{"formula": "zinc blende SiGe", "sg": "F-43m, No. 216", "xc": "GFN1-xTB (tight binding)", "atomic volume [Å³ per atom]": 23.1}
{"formula": "Co₂ZrTi₂", "sg": "I4/mmm, No. 139", "xc": "DFT (PBEsol)", "atomic volume [Å³ per atom]": 15.5}
{"formula": "AgTe₂Se", "sg": "I4/mmm, No. 139", "case": "uniaxial strain ∥ [001]: -4.5%", "xc": "WC", "average Fermi velocity [10⁵ m/s]": 7.089, "stress along the uniaxial loading direction (positive for tension) [GPa]": -6.240}
{"formula": "Fe₂Pt₃Ni₃", "sg": "P4mm, No. 99", "case": "-1% (001) biaxial strain", "xc": "PET-OMat-S (machine-learned potential)", "E(ε) − E(0) [meV per atom]": 2.123, "mean in-plane stress σ_∥ (positive = tensile) [GPa]": -2.615}
{"formula": "Al₃B₅N₈", "sg": "Pmm2, No. 25", "case": "under 6 GPa", "xc": "DFT-LDA", "atomic volume [Å³ per atom]": 8.8}
{"formula": "SnTiO₂Se", "sg": "Pmm2, No. 25", "xc": "DFT (PBEsol)", "atomic volume [Å³ per atom]": 17.2}
{"formula": "RbNaHI", "sg": "P4mm, No. 99", "case": "+2% [001] uniaxial strain, lateral dimensions fixed", "xc": "DFT (PBE)", "E(ε) − E(0) [meV per atom]": 0.927, "stress along the uniaxial loading direction (positive for tension) [GPa]": 0.439}
{"formula": "FeCoNi₂", "sg": "Pmm2, No. 25", "case": "uniaxial strain ∥ [001]: -0.5%", "xc": "DFT-LDA", "electronic DOS in a window of about ±0.2 eV centered on the Fermi energy [states/eV per atom]": 1.101, "average Fermi velocity [10⁵ m/s]": 2.504, "spin polarisation near the Fermi level [%]": -64.98, "highest spin moment of any atom [μB]": 2.562, "E(ε) − E(0) [meV per atom]": 0.251, "stress along the uniaxial loading direction (positive for tension) [GPa]": -1.456}
{"formula": "TiAsCl", "sg": "P3m1, No. 156", "case": "+0.5% (0001) biaxial strain", "xc": "PBEsol0", "computed band gap [eV]": 1.91}
{"formula": "ScTaGe₂Te₂", "sg": "P4mm, No. 99", "xc": "PET-OMat-S (machine-learned potential)", "atomic volume [Å³ per atom]": 21.1}
{"formula": "MoNbS₄", "sg": "P-6m2, No. 187", "case": "+1.2% (0001) biaxial strain", "xc": "PBE+D3(BJ)", "strain component in the direction normal to (0001) [%]": -0.262}
{"formula": "CdPSe3", "case": "sheet, +2% biaxial strain in its plane", "xc": "r2SCAN meta-GGA", "remark": "doubtful; without LO-TO splitting", "ω_max(Γ) [1/cm]": 469}
{"formula": "Pb₂AlNbO₆", "sg": "Pmm2, No. 25", "case": "+0.75% (001) biaxial strain", "xc": "PET-MAD-S 1.6 (machine-learned potential)", "E(ε) − E(0) [meV per atom]": 1.209, "mean in-plane stress σ_∥ (positive = tensile) [GPa]": 2.114}
{"formula": "Ta₂Mo₂Ge₃Si₅", "sg": "Amm2, No. 38", "xc": "DFT (PBEsol)", "atomic volume [Å³ per atom]": 14.4}
{"formula": "Mg₂ZnO₃", "sg": "P-3m1, No. 164", "case": "uniaxial strain ∥ [0001]: -3.6%", "xc": "DFT (PBE)", "mean transverse strain ε_trans [%]": 0.803}
{"formula": "chalcopyrite CdSnP2", "sg": "I-42d", "xc": "MACE-MPA-0 (machine-learned potential)", "remark": "without LO-TO splitting", "ω_max(Γ) [1/cm]": 314}
{"formula": "InGaPSb", "sg": "P3m1", "case": "on the lattice of InGaAsSb", "xc": "PET-OMAD-S (machine-learned potential)", "bulk elastic modulus [GPa]": 42}
{"formula": "YInN2", "sg": "P4/nmm", "case": "-1.6% uniaxial strain along [110]", "xc": "DFT (PBE)", "mean transverse strain ε_trans [%]": 0.419}
{"formula": "Sr₄AlGa₃Si₄H₄", "sg": "P3m1, No. 156", "xc": "r2SCAN meta-GGA", "remark": "doubtful: it includes the strain energy of another functional's geometry", "enthalpy of formation [eV/atom]": -0.51}
{"formula": "Cd3SeTe2", "sg": "P3m1", "xc": "DFT-LDA", "lowest zone-center optical phonon frequency (negative if imaginary) [1/cm]": 28.35}
{"formula": "Cd₅HgSe₂Te₄", "sg": "P3m1, No. 156", "xc": "Stillinger-Weber (force field)", "G_H [GPa]": 21.56, "E_Hill [GPa]": 55.92, "elastic stiffness coefficient c11 [GPa]": 76.08, "elastic stiffness coefficient c12 [GPa]": 32.39, "elastic stiffness coefficient c13 [GPa]": 28.96, "elastic stiffness coefficient c33 [GPa]": 80.28}
{"formula": "HgGeTe₂", "case": "two-dimensional structure, +2.4% in-plane biaxial strain", "xc": "DFT (PBEsol)", "remark": "doubtful", "electron affinity (EA) [eV]": 4.97}
{"formula": "GeSiO₄", "sg": "P2/m, No. 10", "xc": "HSE06+D3(BJ)", "remark": "doubtful: it includes the strain energy of another functional's geometry", "energy per atom referenced to the Pmn21 atomic arrangement [meV per atom]": -2.934}
{"formula": "antiperovskite Sr₃PbO", "sg": "Pm-3m, No. 221", "xc": "revPBE", "remark": "doubtful", "v_L (polycrystal) [km s⁻¹]": 3.781, "aggregate shear-wave velocity V_S [km s⁻¹]": 2.370, "Debye temperature (elastic) [K]": 252.8}